Calculations on NaLaZr2O6 [I-42m] (+1% biaxial strain in the (001) plane) with DFT (PBE) yield a (001) out-of-plane strain of -0.584 %.
Calculations on Ag3CuNi2Sn2 [P-4m2] (+1.6% biaxial strain in the (001) plane) with DFT (PBEsol) yield a (001) out-of-plane strain of -2.988 %.
With DFT (PBE), we obtain for Co4Hf4Ge7 [I4/mmm] ((001) plane strained biaxially by -1%) a (001) out-of-plane strain of 0.553 %.
With DFT-LDA, we obtain for MoB [I41/amd] (-1.6% biaxial strain in the (001) plane) a (001) out-of-plane strain of 1.150 %.
Calculations on PbCd2F6 [I4/mmm] (-1.5% biaxial strain in the (001) plane) with DFT (PBE) yield a (001) out-of-plane strain of 1.164 %.
Calculations on defect chalcopyrite ZnIn2Se4 ((001) plane strained biaxially by +1%) with DFT (PBE) yield a (001) out-of-plane strain of -0.962 %.
With DFT (PBE), we obtain for SnS2 [I-42d] ((001) plane strained biaxially by -1.2%) a (001) out-of-plane strain of 1.289 %.
With DFT (PBEsol), we obtain for Y2Sc5GaN8 [P4/mmm] ((001) plane strained biaxially by -1%) a (001) out-of-plane strain of 0.606 %.
Calculations on MnFeNi2 [P4/mmm] ((001) plane strained biaxially by -1%) with DFT (PBEsol) yield a (001) out-of-plane strain of 0.958 %.
With r2SCAN meta-GGA, we obtain for ThTc2Si2 [I4/mmm] ((001) plane strained biaxially by +1.6%) a (001) out-of-plane strain of -2.039 %.
Calculations on K3ZnH5 [I4/mcm] ((001) plane strained biaxially by +0.75%) with DFT (PBEsol) yield a (001) out-of-plane strain of -0.472 %.
With r2SCAN meta-GGA, we obtain for Th3Ge2 [P4/mbm] (-0.75% biaxial strain in the (001) plane) a (001) out-of-plane strain of 0.679 %.
With DFT (PBEsol), we obtain for Pb2HfSnO6 [P4mm] ((001) plane strained biaxially by -0.5%) a (001) out-of-plane strain of 0.412 %.
Calculations on Li2Ag3 [I4/mmm] ((001) plane strained biaxially by +0.8%) with DFT (PBEsol) yield a (001) out-of-plane strain of -0.830 %.
With DFT (PBEsol), we obtain for Ag2PbSnTe4 [I-4] (-0.8% biaxial strain in the (001) plane) a (001) out-of-plane strain of 1.157 %.
With DFT (PBEsol), we obtain for Na2Zn2SiSe [P4mm] ((001) plane strained biaxially by +3%) a (001) out-of-plane strain of -1.957 %.
Calculations on TiSi2C3 [I-4m2] ((001) plane strained biaxially by -1%) with DFT (PBE) yield a (001) out-of-plane strain of 0.798 %.
Calculations on trirutile Li2TiF6 ((001) plane strained biaxially by -4.5%) with DFT (PBEsol) yield a (001) out-of-plane strain of 2.901 %.
Calculations on LiAgGa2S4 [I-42m] (-1.2% biaxial strain in the (001) plane) with DFT (PBEsol) yield a (001) out-of-plane strain of 1.323 %.
Calculations on anti-rutile Ti2N ((001) plane strained biaxially by +1%) with DFT (PBE) yield a (001) out-of-plane strain of -0.458 %.
With DFT (PBEsol), we obtain for scheelite-type HfGeO4 ((001) plane strained biaxially by +3%) a (001) out-of-plane strain of -2.276 %.
Calculations on GeSi2 [I-4m2] ((001) plane strained biaxially by -1%) with DFT (PBEsol) yield a (001) out-of-plane strain of 0.788 %.
With r2SCAN meta-GGA, we obtain for Ti5Se4 [I4/m] ((001) plane strained biaxially by -0.75%) a (001) out-of-plane strain of 0.448 %.
Calculations on LaCuOS [P4/nmm] ((001) plane strained biaxially by +2%) with DFT (PBEsol) yield a (001) out-of-plane strain of -2.221 %.